- a-SiO$_{2}$ slab with 4.1 surface OH per nm², reaction O-[C4H12NSi]* + MoF6 → O-MoF5* + [C4H12NSi]F at a full inhibitor layer of bis(dimethylamino)dimethylsilane (bound by SiMe2(NMe2)2 + H* → SiC4H12N* + C2H7N; 2.1 per nm²), less one molecule per cell,, 1.45 nm² surface unit cell: r²SCAN+rVV10 (remark: its electronic state is in doubt; one patch of a glass that a learned potential made; the reference layer relaxed to a lower form; the slab has a lower form) transition-state Si–F distance (reacting atoms) 1.94 angstrom, transition-state Mo–O distance (reacting atoms) 2.21 angstrom, transition-state Si–O distance (reacting atoms) 1.93 angstrom, transition-state Mo–F distance (reacting atoms) 2.01 angstrom